formula & case & functional & remark & number of free carriers per dopant atom in the host bands \\
\hline
ZnO (hexagonal, P63mc) with 6.25% Sn occupancy on the Zn site (2.6×10²¹ cm⁻³) & periodic array of neutral dopants, at the undoped r2SCAN lattice, no spin-orbit coupling & DFT-r2SCAN & not checked against measurements; one dopant per cell can't show mixed charge states & 0.00 \\
F-43m phase of SiGe with Pb-for-Si substitution at 6.25% of the Si positions (doping level 1.5×10²¹ cm⁻³) & ordered alloy, periodic array of neutral dopants, at the undoped r2SCAN lattice, no spin-orbit coupling & TASK on r²SCAN geometries & not checked against measurements & 0.00 \\